First-principles data

Crystal  Space group  Functional  Result
chalcopyrite ZnGeSb2  I-42d  MACE-MPA-0 (machine-learned potential)  elastic stiffness constant C44 22.04 GPa; highest Γ-point phonon frequency of the simulation cell 202.4 cm⁻¹; VRH Poisson's ratio 0.354; polycrystalline longitudinal sound velocity 3.561 km s⁻¹; speed of sound (shear waves, polycrystal) 1.692 km s⁻¹; Debye temperature (elastic) 183.6 K
BiHgAs  R3m  PET-OMAD-S (machine-learned potential)  elastic stiffness constant C44 10.81 GPa; VRH Poisson's ratio 0.326; polycrystalline longitudinal sound velocity 1.967 km s⁻¹; speed of sound (shear waves, polycrystal) 0.999 km s⁻¹; Debye temperature (elastic) 110.7 K
Ag8Ni  I4/mmm  PET-OMat-S (machine-learned potential)  elastic stiffness constant C44 38.95 GPa; VRH Poisson's ratio 0.383; polycrystalline longitudinal sound velocity 3.587 km s⁻¹; speed of sound (shear waves, polycrystal) 1.560 km s⁻¹; Debye temperature (elastic) 204.0 K
La4Bi3Te  I4/mmm  MACE-MPA-0 (machine-learned potential)  elastic stiffness constant C44 17.98 GPa; VRH Poisson's ratio 0.261
BiSrO3  R-3  DFT-PBEsol  elastic stiffness constant C44 35.20 GPa; VRH Poisson's ratio 0.325; polycrystalline longitudinal sound velocity 4.740 km s⁻¹; speed of sound (shear waves, polycrystal) 2.411 km s⁻¹; Debye temperature (elastic) 321.7 K
Nb5V3C3N5  P3m1  PET-OMAD-S (machine-learned potential)  elastic stiffness constant C44 164.5 GPa; VRH Poisson's ratio 0.243
CuPt2Mo  P4/mmm  PET-OMat-S (machine-learned potential)  elastic stiffness constant C44 109.8 GPa; VRH Poisson's ratio 0.303; polycrystalline longitudinal sound velocity 4.614 km s⁻¹; speed of sound (shear waves, polycrystal) 2.454 km s⁻¹; Debye temperature (elastic) 334.1 K
SnNiHf4  P4/mcc  SevenNet-0 (machine-learned potential)  elastic stiffness constant C44 20.01 GPa; VRH Poisson's ratio 0.414; polycrystalline longitudinal sound velocity 3.346 km s⁻¹; speed of sound (shear waves, polycrystal) 1.285 km s⁻¹; Debye temperature (elastic) 158.5 K